First-principles data

According to r2SCAN + transition-state theory with a kT/h prefactor, an N dangling bond (back-bonded to two Ga and one Al) near the Al$_{2}$O$_{3}$/Al$_{0.25}$Ga$_{0.75}$N(0001) interface (1.1 Å into the Al0.25Ga0.75N from interface 2, the N face, (000-1), of Al0.25Ga0.75N against Al2O3, total charge +1, reaction: among the atoms of N-H + H on an anion, a step that breaks N-H and O-H and forms N-H and O-H) (remark: one path at one site in one model; a more direct path may be much lower; more than one step, with one saddle converged; not checked against measurements) has a log10 of the zero-point-corrected forward rate per second (at 125 °C) of 5.9, a log10 of the zero-point-corrected forward rate per second (at 400 °C) of 9.0, a log10 of the zero-point-corrected reverse rate per second (at 125 °C) of 5.9 and a log10 of the zero-point-corrected reverse rate per second (at 400 °C) of 9.0.
According to r2SCAN-D4//ωB97X-D3(BJ), the gas-phase ion-pair formation e⁻ + TiCp(OMe)2 → TiCp(OMe)⁺ + OCH3⁻ + e⁻ (remark: not checked against measurements) has a thermochemical threshold energy at 0 K of 8.95 eV.
At the LAK on r2SCAN geometries level, a Zn atom (bonded to 4 O; to 5 O without the defect; 2.64 Å from the defect) at an O vacancy (charge +2; the missing O was bonded to 1 In, 1 Ga and 2 Zn; nearest metals Ga at 2.0 Å, Zn at 2.1 Å, Zn at 2.6 Å, In at 2.7 Å and Zn at 3.2 Å) in amorphous multicomponent oxide with In, Ga and Zn cations in a mole ratio of 1:1:4 (remark: such values missed their lab check; a learned potential made the glass; includes a lasting rearrangement of the glass) shows a quadrupole coupling C_Q of ⁶⁷Zn of -17.5 MHz.
According to CCSD(T)//ωB97X-D3(BJ), dissociative electron attachment to gas-phase CFClI$_{2}$ yielding CFClI⁻ + I (remark: not checked against measurements) has a thermochemical threshold energy at 0 K of -0.51 eV.